Compound & Space group & Functional & Remark & Photon energy at which the direct absorption coefficient reaches 1 μm⁻¹ [eV] & Calculated absorption onset relative to the band gap [eV] & Photon energy at which the direct absorption coefficient reaches 10 μm⁻¹ [eV] & Direct absorption coefficient at 589 nm [per μm] & Ideal PCE at 0.5 μm absorber thickness (direct transitions only) [%] \\
\hline
BaPr2In2O7 & P42/mnm & r2SCAN shifted to the HSE06 gap & 4f levels left out & 4.58 & 0.55 & 5.24 & 0.00 & 0.0 \\
RbNaReH9 & Pnma & r2SCAN shifted to the HSE06 gap & - & 6.69 & 0.07 & 6.87 & 0.00 & 0.0 \\
CaCr2(P2O7)2 & P1 & r2SCAN+U shifted to the HSE06 gap & - & 4.81 & 0.40 & 5.96 & 0.00 & 0.0 \\
Rb2YGaBr6 & P21/c & r2SCAN+rVV10 shifted to the HSE06 gap & - & 4.09 & 0.10 & 4.24 & 0.00 & 0.0 \\